With HSE06 hybrid DFT, we obtain for Ni substituting for Y in cubic yttrium sesquioxide [#206] (charge 0, spin 1/2, on the Y site with 6 O at a mean 2.28 Å, about Ci symmetry, nucleus: Y with 6 O at 2.24 to 2.33 Å, 3.96 Å from the atom with the most spin, mean of 2 alike) (remark: hardly checked against measurements for such a metal; the isotropic part lacks core polarization) an A_iso(⁸⁹Y) of 0.68 MHz and an Y-89 axial HFCC b (A∥ = a_iso + 2b) of 0.32 MHz.
With DD-PBE0 on HSE06 geometries, we obtain for the Y-vacancy pair (Y_Hf–Va_O) in o-hafnium(IV) oxide [#29] (charge 0, spin 1/2, on the O site with 3 Hf at a mean 2.10 Å, about C1 symmetry, nucleus: Y with 7 O at 2.21 to 3.01 Å, part of the defect, 3.79 Å from the atom with the most spin) (remark: hardly checked against measurements for such a metal; the electron may be partly the host's own; the isotropic part lacks core polarization) an A_iso(⁸⁹Y) of -75.2 MHz and an Y-89 axial HFCC b (A∥ = a_iso + 2b) of -6.42 MHz.
Calculations on the Y-Y pair (Y_Ge–Y_Ge) in α-quartz germanium(IV) oxide [#152] (charge -1, spin 1/2, about C1 symmetry, nucleus: Y with 7 O at 2.09 to 3.01 Å, part of the defect, 4.74 Å from the atom with the most spin) with DD-PBE0 on HSE06 geometries (remark: this charge is never the stable one; the isotropic part lacks core polarization) yield an A_iso(⁸⁹Y) of -1.47 MHz and an Y-89 axial HFCC b (A∥ = a_iso + 2b) of -0.36 MHz.